Within r2SCAN + SOC + Boltzmann transport with a constant mean free path, ZrTi$_2$Ga$_4$ intermetallic (I4/mmm) (r2SCAN structure) (remark: the same calculation in r2SCAN missed its lab check; so anisotropic that a polycrystal's value can lie far from the mean) is found to have a single-band carrier concentration at 295 K from the absolute value of the mean R$_H$ of 2.48 ×10²² cm⁻³ and a 295 K Hall mobility per nm of MFP of 1.87 cm2/V·s.